Calculated properties

crystal & system & functional & remark & result \\
\hline
dried amorphous SiO$_{2}$ with 1.4 × 10¹⁴ free OH/cm² and strained, exposed surface Si & reaction O-H* + HfCl4 → O-HfCl3* + HCl, 1.45 nm² cell & r2SCAN+rVV10 & not checked against measurements; one patch of a glass that a learned potential made; the slab has a lower form & ΔE, separated reactants → adsorbed products -0.81 eV; net reaction energy with reactants and products at infinite separation -0.32 eV; desorption energy of the gaseous by-product 0.49 eV \\
gas-phase dissociative ionization e⁻ + GeH2(iPr) → GeH2 + iPr⁺ + 2 e⁻ & - & CCSD(T)//ωB97X-D3(BJ) & not checked against measurements & minimum energy thermochemically required for the reaction at 0 K 9.32 eV \\
tetragonal (P42/nmc) ZrO2 with Y on 12.5% of the cation sites and Mo on 6.25% of the cation sites & stress-free, one quasi-random Zr26Y4Mo2O64 cell & DFT (PBEsol) & the same calculation in r2SCAN+rVV10 missed its lab check & E − E_Pca2_1 -27.3 meV per formula unit \\
Si(100)-(2×1):H (one H per dimer atom) & reaction Si-H* + SiH3(NSi2H6) → Si-SiH3* + disilazane (ligand exchange on a hydrogen-ended surface), 1.18 nm² cell & transition-state theory on RPBE//r2SCAN+rVV10 & not checked against measurements & log10 reaction rate (s⁻¹ per free site, from the gas, 1 Torr, 100 °C) -29.0; log10 reaction rate (s⁻¹ per free site, from the gas, 1 Torr, 200 °C) -22.9; log10 reaction rate (s⁻¹ per free site, from the gas, 1 Torr, 300 °C) -18.9; log10 reaction rate (s⁻¹ per free site, from the gas, 1 Torr, 400 °C) -16.0 \\
amorphous In-Ga-Zn oxide (In:Ga:Zn = 2:1:1) & Ga atom (bonded to 4 O; 2.39 Å from the defect) at interstitial H (charge -1; as a hydroxyl; nearest metals Ga at 2.3 Å, Ga at 2.4 Å, Zn at 2.6 Å, Zn at 2.6 Å and Zn at 2.6 Å) & DFT (r2SCAN) & such values missed their lab check; a learned potential made the glass; it may ionize in a larger cell; metals trap two of the electrons, and in HSE06 such forms are almost never as stable as charge +1 & ⁷¹Ga quadrupole coupling constant (C_Q) 27.3 MHz; quadrupole asymmetry parameter η 0.25 \\
non-crystalline Si$_{3}$N$_{4}$ with surface concentrations [NH$_{2}$] = 4.3 nm⁻² and [NH] = 4.3 nm⁻² & etch step (*N)3Si(NH2) + HF(g) + H2O(g) → (*N)3SiF + H2O(g) + NH3(g) (HF replacing NH2, with H2O as the proton's relay), at the Si that starts bonded to N at 1.73, N at 1.73, N at 1.79 and N at 1.79 Å, whose 1.73 Å bond breaks, 1.16 nm² cell & rev-vdW-DF2//r2SCAN+rVV10 & r2SCAN+rVV10 missed its lab check on barriers; a higher saddle may lie on the way; its edge-sharing tetrahedra may be unusually reactive; one patch of a glass that a learned potential made; one site of one small amorphous model; the saddle covers only a later part of the step; the saddle covers only part of the step; the surface is metastable, as it has a lower form & reverse barrier height measured from the adsorbed product state 1.38 eV \\
free pair of neutral lithium and gold atoms & lowest electronic state found, relative to the separate atoms & scalar-relativistic ωB97M-V & not checked against measurements & two-body interaction energy at 0.9 Å separation 51.13 eV; two-body interaction energy at 1 Å separation 32.22 eV; two-body interaction energy at 1.1 Å separation 20.23 eV; two-body interaction energy at 1.2 Å separation 12.52 eV; two-body interaction energy at 1.3 Å separation 7.471 eV; two-body interaction energy at 1.4 Å separation 4.097 eV \\
Ir(acac)3 adsorbed on the Ir(211) surface & acac: acetylacetonate & rev-vdW-DF2 & - & change in zero-point vibrational energy (ZPVE) upon adsorption -0.02 eV; net charge of the adsorbed species by Bader analysis 0.06 e; work function change upon adsorption at one adsorbate per 1.82 nm² -1.65 eV; ω$_{max}$ of the adsorbate (harmonic) 3111 cm-1 \\